Calculated properties

Al3In2P4Sb (R3m, #160), +2% biaxial strain in the (11-20) plane / PBEsol / E_strained − E_unstrained 8.247 meV per atom / mean biaxial stress (tension positive) 2.709 GPa
pyrochlore Lu2Ti2O7 (Fd-3m), +1% uniaxial strain along [001], other dimensions held / r2SCAN+rVV10+SOC / E_strained − E_unstrained 1.340 meV per atom / uniaxial stress (tension positive) 3.787 GPa
perovskite KZnF3 (Pm-3m), +1.5% biaxial strain in the (001) plane / PET-OMAD-S (machine-learned potential) / E_strained − E_unstrained 2.612 meV per atom / mean biaxial stress (tension positive) 2.023 GPa
Zn3Cd3SeTe5 (P3m1, #156), +3% uniaxial strain along [0001], other dimensions held / Stillinger-Weber (force field) / E_strained − E_unstrained 7.089 meV per atom / uniaxial stress (tension positive) 2.506 GPa
CdSrCs2Cl6 (Fm-3m, #225), +1.6% biaxial strain in the (110) plane / PBEsol / E_strained − E_unstrained 2.059 meV per atom / mean biaxial stress (tension positive) 0.632 GPa
In5AlP4Sb2 (P3m1), +1.5% uniaxial strain along [1-100] / r²SCAN / E_strained − E_unstrained 1.175 meV per atom / uniaxial stress (tension positive) 1.055 GPa
Pd5Mg (Cmmm, #65), -1.2% biaxial strain in the (001) plane / EAM (force field) / E_strained − E_unstrained 1.333 meV per atom / mean biaxial stress (tension positive) -1.200 GPa
fluorite-type SrCl2 (Fm-3m), -4.5% biaxial strain in the (001) plane, other dimensions held / PET-MAD-S 1.6+D3(BJ) (machine-learned potential) / E_strained − E_unstrained 39.79 meV per atom / mean biaxial stress (tension positive) -5.627 GPa
NiAs-type titanium monoarsenide, +3% shear strain between [11-20] and [1-100] / MACE-MPA-0 (machine-learned potential) / E_strained − E_unstrained 3.684 meV per atom / shear stress τ 2.148 GPa
strontium zincate (R-3m, #166), -1.2% biaxial strain in the (0001) plane / r²SCAN / E_strained − E_unstrained 1.776 meV per atom / mean biaxial stress (tension positive) -1.135 GPa
CV2 (P-3m1, #164), +5.4% shear strain between [0001] and [1-100] / GFN1-xTB (tight binding) / E_strained − E_unstrained 4.378 meV per atom / shear stress τ 2.392 GPa
zinc-blende GaN (F-43m), +1.2% shear strain between [110] and [001] / GFN1-xTB (tight binding) / E_strained − E_unstrained 0.409 meV per atom / shear stress τ 0.827 GPa